When Er2Mo3O10(SeO3)2·H2O [P21/m] is calculated with r2SCAN, the elastic stiffness C11 is 138 GPa, the elastic stiffness C12 is 50.5 GPa, the elastic stiffness C13 is 40.4 GPa, the elastic stiffness C22 is 212 GPa, the elastic stiffness C23 is 41.7 GPa and the elastic stiffness C33 is 125 GPa.
We ran r2SCAN on orthorhombic Zr$_3$PtAl$_3$ [Cmcm, no. 63] and found that its elastic stiffness C44 is 86.7 GPa, its elastic stiffness C55 is 107 GPa and its elastic stiffness C66 is 73.8 GPa.
When CrRh4CuAl2 [P4/mmm] is calculated with r2SCAN, the elastic stiffness C11 is 363 GPa, the elastic stiffness C12 is 101 GPa, the elastic stiffness C13 is 174 GPa, the elastic stiffness C33 is 289 GPa, the elastic stiffness C44 is 132 GPa and the elastic stiffness C66 is 63.5 GPa.
We ran r2SCAN on YIr2O6 [P-31m] and found that its elastic stiffness C11 is 268 GPa, its elastic stiffness C12 is 173 GPa, its elastic stiffness C13 is 130 GPa, its elastic stiffness C33 is 167 GPa, its elastic stiffness C44 is 79.5 GPa and its elastic stiffness C15 is 7.1 GPa.
We ran r2SCAN+rVV10 on monoclinic ordered In$_{0.5}$Al$_{0.5}$S [C2/c, no. 15] and found that its elastic stiffness C44 is 9.4 GPa, its elastic stiffness C55 is 26.7 GPa, its elastic stiffness C66 is 13.5 GPa, its elastic stiffness C15 is -10.4 GPa, its elastic stiffness C25 is -6.7 GPa and its elastic stiffness C35 is -18.4 GPa.
When RuO(PO4) [C2/c] is calculated with r2SCAN, the elastic stiffness C11 is 314 GPa, the elastic stiffness C12 is 50.1 GPa, the elastic stiffness C13 is 124 GPa, the elastic stiffness C22 is 65.9 GPa, the elastic stiffness C23 is 24.1 GPa and the elastic stiffness C33 is 285 GPa.
When orthorhombic InTaO$_4$ [Cmmm, no. 65] is calculated with r2SCAN, the elastic stiffness C44 is 61.2 GPa, the elastic stiffness C55 is 119 GPa and the elastic stiffness C66 is 29.7 GPa.
We ran r2SCAN on tetragonal Cr$_3$Rh$_4$Ge [I4/mmm, no. 139] and found that its elastic stiffness C11 is 278 GPa, its elastic stiffness C12 is 139 GPa, its elastic stiffness C13 is 167 GPa, its elastic stiffness C33 is 280 GPa, its elastic stiffness C44 is 135 GPa and its elastic stiffness C66 is 145 GPa.
We ran r2SCAN on monoclinic Ba$_3$Sr$_4$Mg$_2$ [C2/m, no. 12] and found that its elastic stiffness C11 is 18.7 GPa, its elastic stiffness C12 is 7.6 GPa, its elastic stiffness C13 is 11.5 GPa, its elastic stiffness C22 is 23.0 GPa, its elastic stiffness C23 is 4.4 GPa and its elastic stiffness C33 is 21.2 GPa.
We ran r2SCAN on FeAl3 [Cmcm] and found that its elastic stiffness C11 is 222 GPa, its elastic stiffness C12 is 74.8 GPa, its elastic stiffness C13 is 31.9 GPa, its elastic stiffness C22 is 262 GPa, its elastic stiffness C23 is 41.9 GPa and its elastic stiffness C33 is 276 GPa.
We ran r2SCAN+rVV10 on orthorhombic Sr$_2$CaN [Immm, no. 71] and found that its elastic stiffness C44 is 22.2 GPa, its elastic stiffness C55 is 5.2 GPa and its elastic stiffness C66 is 29.4 GPa.
When perovskite HoScO$_3$ is calculated with r2SCAN, the elastic stiffness C44 is 83.0 GPa, the elastic stiffness C55 is 88.7 GPa and the elastic stiffness C66 is 108 GPa.
We ran r2SCAN+rVV10 on rock-salt SnTe and found that its elastic stiffness C11 is 137 GPa, its elastic stiffness C12 is 1.8 GPa and its elastic stiffness C44 is 18.1 GPa. In experiments on SnTe (Fm-3m), the C11 is 109.3 GPa (cubic, 293 K), the C12 is 2.1 GPa (cubic, 293 K) and the C44 is 9.69 GPa (298 K).
We ran r2SCAN on LiSn [P2/m] and found that its elastic stiffness C44 is 20.1 GPa, its elastic stiffness C55 is 23.0 GPa, its elastic stiffness C66 is 19.4 GPa, its elastic stiffness C15 is -0.5 GPa, its elastic stiffness C25 is -3.3 GPa and its elastic stiffness C35 is -3.4 GPa.
When monoclinic MgSn$_5$Te$_6$ [C2/m, no. 12] is calculated with r2SCAN+rVV10, the elastic stiffness C44 is 44.1 GPa, the elastic stiffness C55 is 44.3 GPa, the elastic stiffness C66 is 29.6 GPa, the elastic stiffness C15 is -18.9 GPa, the elastic stiffness C25 is 19.7 GPa and the elastic stiffness C35 is 1.0 GPa.
When columbite-type MgV$_2$O$_6$ is calculated with r2SCAN, the elastic stiffness C44 is 70.3 GPa, the elastic stiffness C55 is 105 GPa and the elastic stiffness C66 is 38.1 GPa.
We ran r2SCAN+rVV10 on hexagonal ordered MoTe$_{1.5}$Se$_{0.5}$ [P-6m2, no. 187] and found that its elastic stiffness C11 is 142 GPa, its elastic stiffness C12 is 34.5 GPa, its elastic stiffness C13 is 11.6 GPa, its elastic stiffness C33 is 45.0 GPa and its elastic stiffness C44 is 17.3 GPa.
When cubic CoIrAl$_2$ [Fm-3m, no. 225] is calculated with r2SCAN, the elastic stiffness C11 is 286 GPa, the elastic stiffness C12 is 161 GPa and the elastic stiffness C44 is 138 GPa.
When rhombohedral La$_2$(CN$_2$)$_3$ [R-3c, no. 167] is calculated with r2SCAN, the elastic stiffness C11 is 66.9 GPa, the elastic stiffness C12 is 55.1 GPa, the elastic stiffness C13 is 63.5 GPa, the elastic stiffness C33 is 179 GPa, the elastic stiffness C44 is 15.8 GPa and the elastic stiffness C14 is 1.4 GPa.
We ran r2SCAN on Lu2CoGe2 [C2/m] and found that its elastic stiffness C46 is 9.0 GPa.
When Na$_2$MgSi$_5$O$_{12}$ pyroxene is calculated with r2SCAN, the elastic stiffness C46 is -10.2 GPa.
When tetragonal La$_3$Ta$_2$O$_2$N$_5$ [I4/mmm, no. 139] is calculated with r2SCAN, the elastic stiffness C11 is 321 GPa, the elastic stiffness C12 is 142 GPa, the elastic stiffness C13 is 140 GPa, the elastic stiffness C33 is 345 GPa, the elastic stiffness C44 is 98.4 GPa and the elastic stiffness C66 is 115 GPa.
We ran r2SCAN on Ba2In5Al3 [P-4m2] and found that its elastic stiffness C11 is 68.6 GPa, its elastic stiffness C12 is 35.3 GPa, its elastic stiffness C13 is 27.9 GPa, its elastic stiffness C33 is 92.1 GPa and its elastic stiffness C66 is 26.9 GPa.
We ran r2SCAN on monoclinic OsSbS [P2$_1$/c, no. 14] and found that its elastic stiffness C11 is 301 GPa, its elastic stiffness C12 is 83.0 GPa, its elastic stiffness C13 is 82.6 GPa, its elastic stiffness C22 is 355 GPa, its elastic stiffness C23 is 68.3 GPa and its elastic stiffness C33 is 314 GPa.
When orthorhombic Sc$_2$CuSi [Amm2, no. 38] is calculated with r2SCAN, the elastic stiffness C44 is 53.3 GPa, the elastic stiffness C55 is 75.5 GPa and the elastic stiffness C66 is 84.0 GPa.
We ran r2SCAN on Gd4Zr3O12 [P-1] and found that its elastic stiffness C44 is 83.3 GPa, its elastic stiffness C55 is 78.5 GPa, its elastic stiffness C66 is 84.2 GPa, its elastic stiffness C14 is -7.4 GPa, its elastic stiffness C15 is 6.0 GPa and its elastic stiffness C16 is -4.0 GPa.
We ran r2SCAN+rVV10 on monoclinic SnSiS$_3$ [P2$_1$/c, no. 14] and found that its elastic stiffness C46 is -2.1 GPa.
When tetragonal Cu$_2$MnSb [P4/mmm, no. 123] is calculated with r2SCAN, the elastic stiffness C11 is 149 GPa, the elastic stiffness C12 is 65.3 GPa, the elastic stiffness C13 is 73.4 GPa, the elastic stiffness C33 is 158 GPa, the elastic stiffness C44 is 36.4 GPa and the elastic stiffness C66 is 41.0 GPa.
We ran r2SCAN on tetragonal NbRu$_3$Al$_2$ [P4/mmm, no. 123] and found that its elastic stiffness C11 is 423 GPa, its elastic stiffness C12 is 133 GPa, its elastic stiffness C13 is 139 GPa, its elastic stiffness C33 is 408 GPa, its elastic stiffness C44 is 100 GPa and its elastic stiffness C66 is 125 GPa.
We ran r2SCAN+rVV10 on monoclinic C$_3$H$_{12}$Li$_2$N$_6$O$_7$S [C2/c, no. 15] and found that its elastic stiffness C44 is 4.8 GPa, its elastic stiffness C55 is 6.5 GPa, its elastic stiffness C66 is 9.6 GPa, its elastic stiffness C15 is 6.7 GPa, its elastic stiffness C25 is 1.3 GPa and its elastic stiffness C35 is 0.8 GPa.
When orthorhombic NbCuZnAl [Pmmm, no. 47] is calculated with r2SCAN, the elastic stiffness C11 is 234 GPa, the elastic stiffness C12 is 109 GPa, the elastic stiffness C13 is 104 GPa, the elastic stiffness C22 is 232 GPa, the elastic stiffness C23 is 104 GPa and the elastic stiffness C33 is 218 GPa.
We ran r2SCAN+rVV10 on monoclinic C$_2$H$_5$O$_3$Re [P2$_1$/c, no. 14] and found that its elastic stiffness C46 is 1.7 GPa.